First-principles data

[SevenNet-0 (machine-learned potential)] rhombohedral LiSbOSe (R3m): energy of formation = -0.84 eV/atom
[GGA-PBEsol] PbZnS2 (R-3m): volume = 20.3 Å³/atom
[r²SCAN] CuSnO2, two-dimensional crystal, uniaxial Δa/a0 = +1%, with a the shortest lattice vector (remark: doubtful): density of states within about 0.2 eV of the Fermi level = 0.211 states/eV per atom
[GGA-PBE] hexagonal Zr10Al3As3 (P-62m), at the lattice parameters of Zr10Al3Sb3: density of states within about 0.4 eV of the Fermi level = 0.645 states/eV per atom
[SCAN] hexagonal WSi2 (P6222), +0.75% biaxial strain in the (10-10) plane: calculated smallest direct gap = 0.927 eV
[r²SCAN] tetragonal ordered Rb0.5K0.5NbO3 (P4/mmm), +1.6% [001] uniaxial strain, lateral dimensions fixed: mean distance to the nearest neighbour = 2.182 Å, shortest distance from Rb to its first shell of neighbours = 2.842 Å, longest distance from Rb to its first shell of neighbours = 2.875 Å
[LDA] monoclinic Ni2Cu3 (C2/m), -4.5% equibiaxial strain in (001): energy relative to the unstrained cell = 46.74 meV/atom, mean in-plane stress, positive in tension = -16.43 GPa
[GGA-PBEsol] SnC (P63mc), +1% biaxial strain in the (0001) plane: hole mass (harmonic mean over directions) = 0.213 m_e, energy relative to the unstrained cell = 2.918 meV/atom, mean in-plane stress, positive in tension = 3.200 GPa
[r²SCAN] monoclinic Sc4In3N7 (C2/m): mean electron mass = 0.54 m_e
[GGA-PBEsol] tetragonal Pb2TiSnO6 (P4/mmm): hole mass (harmonic mean over directions) = 0.462 m_e
[GGA-PBE] hexagonal TiO2 (P6222): lowest optical phonon at the zone centre (negative if imaginary) = 11.80 cm⁻¹
[GGA-PBEsol] orthorhombic TiNbO4 (Imm2) (remark: doubtful): energy of formation = -2.82 eV/atom
[GGA-PBEsol] tetragonal ordered Sc0.5In0.5N (P4/mmm), +1% axial strain in the [110] direction: volume = 12.0 Å³/atom
[GGA-PBEsol] orthorhombic ordered Sr5Ge1.5Si1.5 (F222): volume = 31.4 Å³/atom
[GGA-PBE] rhombohedral InSc3O6 (R3) (remark: doubtful): hole mass (harmonic mean over directions) = 2.586 m_e
[GGA-PBEsol] tetragonal Zn6S5Se (P-4m2): bulk modulus = 76 GPa
[r²SCAN] tetragonal GaBAs2 (P-4m2): bulk modulus = 100 GPa
[GGA-PBEsol] Sn3GeSi2N8 (Pm), -1.5% biaxial strain in the (010) plane: lattice constant a = 8.123 Å, lattice constant b = 3.200 Å, lattice constant c = 8.179 Å, density = 5.317 g/cm³, mean distance to the nearest neighbour = 1.832 Å, shortest distance from N to its first shell of neighbours = 1.717 Å
[GGA-PBE] monoclinic SnZnO2 (P21/m) (remark: doubtful: it includes the strain energy of another functional's geometry): energy of formation = -1.18 eV/atom
[LDA] GeSb2Te4, sheet: calculated band gap = 0.67 eV
[LDA] Hg2STe (P3m1), on the lattice of Cd2STe (remark: without LO-TO splitting): top optical phonon = 254 cm-1
[MACE-MPA-0 (machine-learned potential)] orthorhombic ordered Ba0.5Sr0.5TiO3 (Amm2), [010]–[001] shear strain: +2.4%: energy relative to the unstrained cell = 0.504 meV/atom, shear stress = 0.544 GPa
[GGA-PBEsol] orthorhombic Ag2NiGeO4 (Pmm2), -2% equibiaxial strain in (001): volume = 11.5 Å³/atom
[LDA] orthorhombic Mg3Zr3Tl2 (Amm2): density of states within about 0.2 eV of the Fermi level = 0.760 states/eV per atom
[GGA-PBEsol] monoclinic ordered Mg0.25Cd0.25Zn0.5O (Cm), +3% axial strain in the [010] direction: volume = 13.0 Å³/atom
[GGA-PBE] monoclinic NbPtS4 (P2/m): density of states at the Fermi level = 0.686 states/eV per atom
[vdW-DF2] Sr2TiHfO6 (I4/m) (remark: doubtful: it includes the strain energy of another functional's geometry): energy of formation = -3.61 eV/atom
[CHGNet 0.3.0 (machine-learned potential)] rhombohedral HgGaSn2O6 (R3), +2% equibiaxial strain in (0001): volume = 13.0 Å³/atom
[GGA-PBEsol] vacancy-ordered double perovskite Rb2SnBr6 (Fm-3m), +3% equibiaxial strain in (110) (remark: without LO-TO splitting): top optical phonon = 211 cm-1
[r²SCAN] orthorhombic Sr2IrO2S2 (Imm2) (remark: doubtful: it includes the strain energy of another functional's geometry): energy of formation = -1.65 eV/atom
[GGA-PBEsol] LiCd7 (P-6m2): density = 8.192 g/cm³, mean distance to the nearest neighbour = 2.988 Å, lattice constant a = 3.070 Å, lattice constant c = 19.71 Å
[GGA-PBE] Zn2SiO4-II, +3.6% [001] uniaxial strain, lateral dimensions fixed (remark: doubtful): hole mass (harmonic mean over directions) = 4.164 m_e